First-principles data

Task: estimate the DFT-r2SCAN result for the point defect $\mathrm{Pb_{Sn}}$ in Ir1 Sn2 Zr6 [P$\bar{6}$2m] (on 1 of 6 sublattice sites).
Answer: substitution energy 0.64 eV

Q: What does SOGGA give for Au substituting for Nb (5-fold site) in gamma-Nb4N3 [I4/mmm] (1 in 20) (remark: doubtful: it includes the strain energy of another functional's geometry)?
A: The substitution energy is 3.94 eV.

Q: What does r2SCAN+D3(BJ) give for O substituting for F (next to 1 Zn) in Fr2ZnF4 [I4/mmm] (1 in 20) (remark: doubtful: it includes the strain energy of another functional's geometry)?
A: The substitution energy is 4.26 eV.

Task: estimate the PET-OMat-S (machine-learned potential) result for the point defect $\mathrm{Ta_{Sc}}$ in Rh9 Sc2 W1 [P4/mmm] (on 1 of 8 sublattice sites).
Answer: substitution energy -0.08 eV

Task: estimate the DFT-r2SCAN result for the point defect $\mathrm{Cl_{Se}}$ (site 1 of 2) in Ba1 Li2 S1 Se3 Si1 [Cm] (on 1 of 12 sublattice sites).
Answer: substitution energy 0.54 eV

Q: What does DFT-PBEsol give for the point defect $\mathrm{Si_{Al}}$ (10-fold site) in Al2 Ni1 [I4/mmm] (on 1 of 20 sublattice sites)?
A: The substitution energy is -0.18 eV.

Q: What does r2SCAN+rVV10 give for Ni substituting for Pd in La2PdGe2 [C2/m] (1 in 6) (remark: doubtful: it includes the strain energy of another functional's geometry)?
A: The substitution energy is 0.86 eV.

Q: What does PBEsol+D3(BJ) give for the point defect $\mathrm{Ge_{P}}$ in ordered Cs$_{0.5}$Rb$_{0.5}$CdP [P$\bar{3}$m1] (on 1 of 8 sublattice sites) (remark: doubtful: it includes the strain energy of another functional's geometry)?
A: The substitution energy is 1.30 eV.

Task: estimate the DFT-HSE06 result for the point defect $\mathrm{Li_{Cu}}$ in CuAu-type CuInS$_{2}$ (on 1 of 8 sublattice sites) (remark: doubtful: it includes the strain energy of another functional's geometry).
Answer: substitution energy -1.72 eV

Q: What does DFT (LDA) give for the point defect $\mathrm{In_{Sn}}$ in P1 Pd5 Sn1 [P4/mmm] (on 1 of 4 sublattice sites) (remark: doubtful: it includes the strain energy of another functional's geometry)?
A: The substitution energy is -0.16 eV.

Task: estimate the DFT-PBEsol result for the point defect $\mathrm{B_{C}}$ (next to 3 Ta and 3 Zr) in C5 Ta2 W1 Zr2 [C2/m] (on 1 of 15 sublattice sites).
Answer: substitution energy 0.51 eV

Task: estimate the DFT-HSE06 result for the point defect $\mathrm{Pt_{Cu}}$ in Cu2 O4 Sr1 [I4$_{1}$/a] (on 1 of 8 sublattice sites).
Answer: substitution energy -0.05 eV

Task: estimate the DFT-r2SCAN result for the point defect $\mathrm{La_{Sr}}$ in Al1 Au4 Sn3 Sr2 [P$\bar{4}$m2] (on 1 of 6 sublattice sites) (remark: doubtful: it includes the strain energy of another functional's geometry).
Answer: substitution energy -0.56 eV

Q: What does DFT-PBEsol give for the point defect $\mathrm{Bi_{Co}}$ in wurtz-kesterite Li$_{2}$CoSnS$_{4}$ (on 1 of 4 sublattice sites)?
A: The substitution energy is 0.38 eV.

Task: estimate the DFT (LDA) result for the point defect $\mathrm{Au_{Ir}}$ in Ca1 Ir1 P1 [P2$_{1}$3] (on 1 of 8 sublattice sites).
Answer: substitution energy 0.79 eV

Task: estimate the r2SCAN+SOC result for Hf substituting for Zr in Zr2RhPt3Si4 [P-4m2] (1 in 8) (remark: doubtful: it includes the strain energy of another functional's geometry).
Answer: substitution energy 0.43 eV